DFT results

We ran r²SCAN on trigonal VNbHfN3 [P312] and found that its volume is 10.8 Å^3/atom.
We ran GGA-PBEsol on In3Ga2As2Bi3 [R3m] and found that its volume is 31.4 Å^3/atom.
We ran HSE on monoclinic Al2Ag2SSe3 [C2] and found that its volume is 23.9 Å^3/atom.
We ran r2SCAN+SOC on orthorhombic MoC (molybdenum monocarbide) [Cmcm] (at p = 8 GPa) and found that its volume is 10.7 Å^3/atom.
When rhombohedral Al3InAs2Sb2 [R3m] is calculated with PET-OMAD-S (machine-learned potential), the volume is 27.2 Å^3/atom.
When monoclinic Al2Ba2O5 [C2/m] is calculated with r²SCAN, the volume is 14.1 Å^3/atom.
When LaSc2Ga3 [P4/mmm] (+0.8% biaxial strain in the (001) plane) is calculated with PET-OMAD-S (machine-learned potential), the volume is 20.4 Å^3/atom.
When orthorhombic Ga2InZn3Pd3Rh3 [Cmm2] (at p = 8 GPa) is calculated with GGA-PBEsol, the volume is 13.5 Å^3/atom.
When rhombohedral LaSeF (lanthanum fluoroselenide) [R-3m] is calculated with PET-MAD-S 1.6 (machine-learned potential), the volume is 25.2 Å^3/atom.
When Ga4C3 [R-3m] (-0.8% biaxial strain in the (0001) plane) is calculated with HISS, the volume is 11.9 Å^3/atom.
When Ge2Bi2Te5 [R3m] is calculated with rev-vdW-DF2, the volume is 33.2 Å^3/atom.
We ran HSE on orthorhombic RuNbVTa [Imma] and found that its volume is 15.4 Å^3/atom.